A (11$\bar{2}$0)-oriented surface of EuAuAs [P6$_{3}$/mmc, #194] (8.8-Å-thick slab) was studied in PBEsol (remark: doubtful), where its density of states within about 0.2 eV of the Fermi level equals 1.824 states/eV per atom. Within PET-OMAD-S (machine-learned potential), B$_{3}$N$_{2}$P [I$\bar{4}$m2, #119] is found to have an elastic constant C44 of 281.2 GPa, a Poisson's ratio (Hill average) of 0.155, a Vickers hardness (empirical estimate) of 35.18 GPa, a longitudinal speed of sound in a polycrystal of 13.07 km/s, a transverse speed of sound in a polycrystal of 8.349 km/s and an elastic Debye temperature of 1391 K. Within PBEsol, YCuO$_{3}$ [Pbcm, #57] is found to have a calculated smallest direct gap of 1.208 eV. Within r²SCAN, La$_{6}$C$_{2}$BiSb [Fm$\bar{3}$m, #225] is found to have an energy of formation of -0.70 eV/atom. Within r²SCAN, Hg on the Cu site ($\mathrm{Hg_{Cu}}$) (site 1 of 2) in copper selenophosphate [Pmn2$_{1}$, #31] (16.7% Hg substitution) is found to have a lattice constant a of 8.097 Å, a lattice constant b of 6.657 Å, a lattice constant c of 6.411 Å, a mean distance from the doped site to its 4 nearest neighbours of 2.713 Å and a change in volume per atom of 5.881 %. Within HSE12, Ag$_{2}$Cr$_{2}$SiS$_{6}$ [C2/m, #12] (remark: not the ground state) is found to have a largest spin moment on one atom of 2.964 μB. La$_{4}$SiAs$_{2}$Se [P2/m, #10] was studied in r²SCAN (remark: doubtful: the average over energy may be far from the value at the Fermi level itself, and can even change the other way), where its density of states within about 0.4 eV of the Fermi level equals 0.257 states/eV per atom. A neutral La interstitial in MgLa2Rh4Si3 [P-4m2] (30-atom cell) was studied in r²SCAN, where its largest shift of a host atom equals 2.468 Å.